DFT results

Calculations on Cu_3/ML-MoSe2 (ML = monolayer) (prior to any reaction with the substrate) with r2SCAN+rVV10 (remark: this method missed its lab check) yield an energy of the heaped or upright form less the flat-lying form of -0.29 eV. Calculations on IrGa2 (Cmcm) (r2SCAN structure, axes a < c < b) with r²SCAN yield a ballistic conductance per unit area across the (001) plane of 0.196 ×10¹⁵ S/m², a ballistic conductance per unit area across the (100) plane of 0.583 ×10¹⁵ S/m², a ballistic conductance per unit area across the (010) plane of 0.184 ×10¹⁵ S/m², a ballistic conductance per unit area across the (110) plane of 0.561 ×10¹⁵ S/m², a ballistic conductance per unit area across the (101) plane of 0.553 ×10¹⁵ S/m² and a ballistic conductance per unit area across the (011) plane of 0.185 ×10¹⁵ S/m². Calculations on initially bare Cu(111), after adsorbing 4.6 I per nm² (0.66 nm² cell) with RPBE//r2SCAN+rVV10 (remark: r2SCAN+rVV10 missed its lab check on level shifts) yield an electronic work function of 4.46 eV and a work function change relative to the unmodified surface of -0.20 eV. Calculations on the etch step (*Si)3SiBr + HBr(g) → (*Si)2SiBr2 + *SiH (HBr breaking the Si-Si back bond) on hydrogen-terminated silicon (111) with one Si-H bond per top-layer atom (periodic slab with a lateral area of 1.15 nm²) with HSE06-D3(BJ)//r2SCAN+rVV10 (remark: not checked against measurements) yield an energy of adsorption before reaction (negative = favourable) of -0.25 eV. With HSE06-D3(BJ)//r2SCAN+rVV10, we obtain for the etch step (*O)3Si(OH) + HF(g) + MeOH(g) → (*O)3SiF + CH3OH(g) + H2O(g) (HF replacing OH, with MeOH as the proton's relay) on amorphous SiO2 with an OH coverage of 4.1 nm⁻² (initial Si site coordination: 4 O at 1.59/1.61/1.64/1.65 Å, A_cell = 1.45 nm²) (remark: r2SCAN+rVV10 missed its lab check on barriers; one patch of a glass that a learned potential made; one site of one small amorphous model; the surface is metastable, as it has a lower form) an E(TS) − E(adsorbed state) of 1.10 eV, an energy of the transition state relative to the isolated reactants of -0.32 eV and a reverse activation barrier relative to the adsorbed products of 0.56 eV. With r2SCAN on r2SCAN+rVV10 geometries, we obtain for a surface O atom (bonded to 2 Al; 0.9 Å below the surface's top heavy atom) of bare amorphous Al2O3 (remark: one small patch, and a learned potential made the glass) a Bader charge on O in the ground state of -1.62 e and a Bader charge of O with the core hole (hole charge included) of -0.88 e. With r²SCAN, we obtain for an O atom (neighbours Ga at 1.81 Å (which has 4 O), Ga at 1.84 Å (4 O), In at 2.45 Å (5 O); 2.97 Å from the defect) at an O vacancy (charge +1; the missing O was bonded to 2 In and 2 Ga; nearest metals In at 2.0 Å, In at 2.4 Å, Ga at 2.4 Å, Ga at 2.7 Å and Zn at 3.1 Å) in a-In–Ga–Zn–O with cation ratio In:Ga:Zn = 2:3:1 (remark: a learned potential made the glass; it may ionize in a larger cell; this form is never the stable one in HSE06) a s-orbital spin population in the atom's PAW sphere of 0.006 electrons and a p-electron spin moment of the atom within its PAW sphere of 0.035 electrons. With r2SCAN-D4//ωB97X-D3(BJ), we obtain for gaseous Zr(OMe)2 (name: dimethoxozirconium) (remark: a ground state's spin is unsure) an electronic energy difference (triplet minus singlet) of -0.05 eV. With GGA-PBEsol, we obtain for P_Rh at the 60° 1/2⟨110⟩ dislocation in Rh (Fm-3m) (b = 1/2⟨110⟩, line direction ⟨110⟩, slip plane (111), defect spacing of 8.0 Å along the line) (remark: the same calculation in r2SCAN missed its lab check in other metals) a dislocation binding energy E_b (E_b > 0 means attraction) of 0.96 eV. With HSE, we obtain for near-interfacial V_O defect with one S atom added, a-SiO2 on a-InGaZnO4, model #2 (0.5 Å into the a-InGaZnO4 from interface 2) (remark: one site in one model; not checked against measurements) a sulfur binding energy (positive when bound, relative to the free atom) for a charge-conserving reaction at q = +1 of 3.20 eV and a sulfur binding energy (positive when bound, relative to the free atom) for a charge-conserving reaction at q = 0 of 4.34 eV. With HSE06 ΔSCF, we obtain for an O atom (bonded to 2 Si at 1.64 Å with an angle of 149°; 2.5 Å from the defect's centre; 2.9 Å into the amorphous SiO2 from the interface) at an O vacancy (charge 0; 0.9 Å into the amorphous SiO2 from the interface) in a stack of SiO2/Si0.75Ge0.25(110) system with the in-plane lattice parameter fixed to that of Si (remark: atoms' shifts narrowly missed their lab check; one small model of the interface) a ΔE_B(O 1s) relative to the same atom in the defect-free system of -0.25 eV. With r2SCAN+rVV10, we obtain for monoclinic (P21/c) HfO2 with Bi on 12.5% of the cation sites and compensating vacancies on 3.12% of the O sites (stress-free, one quasi-random Hf28Bi4O62 cell) a volumetric mass density of 9.927 g/cm^3 and an effective polar-mode frequency of 313 cm-1. Calculations on Au_Pd substitutional impurity in unsupported 2D penta-PdS2 with rev-vdW-DF2 yield a charge state with the lowest formation energy at midgap E_F of 0.00 e. Calculations on a recoil event initiated on the oxygen sublattice of HfO2 (baddeleyite structure, monoclinic angle β = 99°, a < b < c, 0 K, cell size 192 atoms, knock-on atom 4-coordinated by hafnium, initial kinetic energy 20.6 eV, directed about 3° from [001] and 50° from one of its outward bond vectors, recoil axis offset 0.2 Å from the oxygen atom 2.6 Å ahead, single simulation) with r2SCAN molecular dynamics (remark: may be off, as a trajectory didn't conserve energy well) yield an excess potential energy over the defect-free crystal at t = 2.88 fs of 1.55 eV, an excess potential energy over the defect-free crystal at t = 3.62 fs of 2.44 eV, an excess potential energy over the defect-free crystal at t = 5.98 fs of 6.24 eV, an excess potential energy over the defect-free crystal at t = 8.74 fs of 10.32 eV, an excess potential energy over the defect-free crystal at t = 12.18 fs of 11.64 eV and an excess potential energy over the defect-free crystal at t = 19.37 fs of 11.67 eV. With GGA-PBEsol, we obtain for the α-PbO2-type polymorph of TiO2 with 1 substitutional Ca (Ti site) and 1 O vacancy per 16 TiO2 units (lowest-energy configuration found, zero stress) (remark: the same calculation in r2SCAN+rVV10 missed its lab check; the rutile cell can't hold a distortion that may lower it; the α-PbO2-type cell is partly reconstructed; these methods wrongly put other TiO2 phases below rutile; the α-PbO2-type cell's phonons weren't tested) an energy difference ΔE relative to the rutile structure of -37.0 meV per formula unit. With RPBE-D3//r2SCAN+rVV10, we obtain for SiMe3(NHSiMe3) adsorbed on 4H-SiC(0001), with one OH on each top Si atom (coverage 0.56 per nm², intact) (remark: not checked against measurements; an idealized termination) a binding energy to the surface (negative if bound) of -0.59 eV. With r2SCAN+rVV10, we obtain for cation–anion codoped Pca2₁ ZrO2 (Nb on 12.5% of cation sites, N on 6.25% of anion sites) (zero external stress, one Zr28Nb4O60N4 SQS supercell, one domain, index 1 for the long axis and 3 for the polar axis, pointing along P relative to fluorite) (remark: not checked against measurements) a stiffness tensor element c44 of 86 GPa, a stiffness tensor element c55 of 88 GPa and a stiffness tensor element c66 of 123 GPa. With HSE06 on r2SCAN+rVV10 geometries, we obtain for Be-substituted polar orthorhombic Hf0.5Zr0.5O2 with Be on 3.12% of cation sites and 1.56% of the O sites vacant to compensate it ((111) film, +2% biaxial strain, one Zr16Hf15BeO63 SQS) (remark: not checked against measurements) a calculated band gap (counting any defect levels) of 5.45 eV. With B3LYP-D4/C-PCM with no outer waters, we obtain for aqueous [VCl(OH)2(H2O)3] (octahedral, triplet) an oxygen–hydrogen bond length for the most positive hydrogen of 0.971 angstrom, a ZPE of 264.3 kJ mol⁻¹ and a co-ordination number of the vanadium centre of 6. Calculations on a β-Si3N4(10-10) slab, initially unpassivated, carrying adsorbed chlorine at an areal density of 3.0 atoms/nm² (lateral cell area of 1.32 nm²) with r2SCAN+rVV10 (remark: a rebuilt layer, which a real surface needn't reach) yield a mean QTAIM (Bader) atomic charge of added Cl bonded to 1 Si of -0.78 e and a mean Cl-Si bond length for added Cl bonded to 1 Si of 2.040 angstrom. With r2SCAN+rVV10 on rescaled rev-vdW-DF2 geometries, we obtain for Sb in place of one W atom 3.1 Å below the W(100) surface (remark: the same calculation in rev-vdW-DF2 missed its lab check on pure metals) a ΔE_sub (Sb from SbH3(g) − 3/2 H2(g), W to W(s)) of 0.66 eV and a segregation energy relative to the equivalent site 4.6 Å below the surface (negative if this site is favored) of -0.50 eV. With PBEsol + non-self-consistent spin-orbit coupling on rescaled r2SCAN geometries, we obtain for a freestanding (11-20) thin film (t = 0.68 nm) of Ru (P6_3/mmc) (5-atomic-layer film with current flowing along [0001] at 300 K) (remark: not checked against measurements; functionals differ widely on its moments) a conductance per unit width in the ballistic limit of 10.8 G₀/nm, a ballistic conductance normalised to cross-sectional area of 1.24 ×10¹⁵ S/m², a ballistic conductance per unit area relative to bulk of 0.747 and a CRTA conductivity divided by the bulk value at identical τ of 0.323. With r2SCAN-D4//ωB97X-D3(BJ), we obtain for the gas-phase dissociative electron attachment e⁻ + Zr(NMe2)2(OH) → Zr(NMe2)(OH)⁻ + NMe2 (remark: not checked against measurements) a thermochemical reaction threshold ΔE(0 K) of 3.44 eV. Calculations on the gas-phase ion-pair formation e⁻ + n-C4H10 → nPr⁺ (rearranged) + CH3⁻ + e⁻ (parent molecule: butane) with B2GP-PLYP-D3(BJ)//ωB97X-D3(BJ) (remark: not checked against measurements) yield a thermochemical reaction threshold ΔE(0 K) of 10.89 eV. Calculations on EtOH adsorbed on hydroxylated bixbyite Y2O3(111), with 3.1 bridging OH per nm² (non-dissociative adsorption, θ = 0.52 nm⁻²) with r2SCAN+rVV10 (remark: at best metastable, as a reacted form is lower in r2SCAN+rVV10; a bond of the surface opens) yield a shortest O_ads–Y_surf bond distance of 2.40 angstrom, a minimum H···O distance of the O–H···O hydrogen bonds donated by the adsorbate of 1.53 angstrom and a maximum adsorption-induced O–H bond length change of 0.064 angstrom. Calculations on the second transition state in the aqueous cleavage of the Si-O bond of SiF3-OSiH3 (a cluster model of SiO2) by HF with acetic acid (3 further explicit waters, etchant at 1 mol/L, its parts already together, associative path; at this point: Si-O forms and 2 H transfers) with B3LYP-D4/C-PCM yield a length of the Si–O bond to the leaving group of 1.741 angstrom, a magnitude of the imaginary vibrational frequency of 731 cm-1, a length of the partially formed Si-O bond of 2.207 angstrom and a forming bond–leaving group bond angle of 83 degrees. With ωB97M-V/C-PCM//B3LYP-D4, we obtain for Si–Si bond rupture in aqueous medium with HF as the etching species (silicon represented by the cluster SiH2(OH)–SiH3) (3 added explicit waters, c(etchant) = 1 mol/L, along the associative path) (remark: this method missed its lab check; in ωB97M-V/SMD it lies below a neighboring minimum, so is no barrier from that side) a G_rel of the 1st TS (Si–F formation with 2-fold H transfer, 25 °C, separated reactants as reference) of 62.7 kJ mol⁻¹ and a ΔG(separated reactants → TS3) at 25 °C with 3 H transfers in TS3 of 81.5 kJ mol⁻¹. Calculations on diffusion of the Al self-interstitial along the Σ3 (111)[1-10] symmetric tilt grain boundary in CsCl-type RuAl with GGA-PBEsol (remark: not checked against measurements; the defect's lowest form includes an antisite, and might come apart) yield a segregation energy referenced to the identical defect in bulk RuAl (negative values favor segregation) of -4.26 eV. Calculations on Hf substituting for one Si atom 2.1 Å beneath the Ru/Si-terminated (110) surface of CsCl-type RuSi with BEEF-vdW on rescaled rev-vdW-DF2 geometries (remark: the same calculation in rev-vdW-DF2 missed its lab check on pure metals) yield a reaction energy ΔE for host + Hf(s) → Hf-substituted host + Si(s) of -0.47 eV and a segregation energy relative to the equivalent site 4.2 Å below the surface (negative if this site is favored) of -0.13 eV. Calculations on F on O's site in amorphous In-Zn oxide (In:Zn = 2:1) (at an O site originally bonded to In at 2.13 Å, In at 2.17 Å, In at 2.18 Å, In at 2.24 Å) with HSE06 (relaxed in HSE06) (remark: a learned potential made the glass; not checked against measurements; one site in one model; includes a lasting rearrangement of the glass; the glass itself moved as HSE06 relaxed it) yield a charge-state transition level (+1/−1) under the CBM of -1.47 eV. With r2SCAN-D4//ωB97X-D3(BJ), we obtain for the gas-phase electron–SnF3I collision process yielding the SnF3⁺ fragment ion, a neutral I atom and 2 free electrons (remark: not checked against measurements) a thermochemical reaction threshold ΔE(0 K) of 12.62 eV. Calculations on the reaction SiHCl3 → SiHCl2* + Cl* on bare Si0.5Ge0.5(100), with buckled dimers (p(2×2)) (1.22 nm² cell, gas at 10 Pa) with transition-state theory on r2SCAN+rVV10 (remark: this method missed its lab check on sticking probabilities; a lower path may exist; one random arrangement of the alloy) yield an activation energy for reaction out of the adsorbed state from the Arrhenius equation at 250 °C of 0.28 eV, a log₁₀ of the Arrhenius prefactor for the surface reaction starting from the adsorbed state, in s⁻¹, at 250 °C of 11.8, a log10[k(250 °C)/s⁻¹] for the adsorbed precursor state reacting of 9.1, a log10 of the backward rate constant (s⁻¹) at 250 °C of -6.5 and a decadic logarithm of the reaction probability per incident molecule at 250 °C of -3.6.